2H-WS2 in P63/mmc, Mo on W's site next to interstitial H, 2H polytype, at the measured lattice, charge -1 by r2SCAN (remark: such values missed their lab check, which had only other elements) => initial-state chemical shift of the S 2p binding energy with respect to the defect-free host, averaged over 2 atoms located 4.1 Å from the center of the defect -0.54 eV, defect-induced change in the 2p binding energy of one sulfur atom 4.2 Å from the center of the defect (initial-state model, relative to the perfect crystal) -0.42 eV, defect-induced change in the 4f binding energy of one tungsten atom 4.7 Å from the center of the defect (initial-state model, relative to the perfect crystal) -0.40 eV, defect-induced change in the 2p binding energy of one sulfur atom 5.1 Å from the center of the defect (initial-state model, relative to the perfect crystal) -0.17 eV
zinc-blende ZnS, sulfur divacancy (V_{S}–V_{S}), net charge 0 e by r2SCAN (remark: such values missed their lab check, which had only other elements) => S 2p BE(defective) − BE(pristine), initial state only, single atom, higher-valued of 2 kinds of site at 4.3 Å from the defect centre 0.18 eV, initial-state chemical shift of the S 2p binding energy with respect to the defect-free host, averaged over 2 atoms located 4.8 Å from the center of the defect -0.07 eV, defect-induced change in the 2p binding energy of one sulfur atom 5.2 Å from the center of the defect (initial-state model, relative to the perfect crystal) 0.24 eV, defect-induced change in the 2p binding energy of one sulfur atom 6.0 Å from the center of the defect (initial-state model, relative to the perfect crystal) -0.15 eV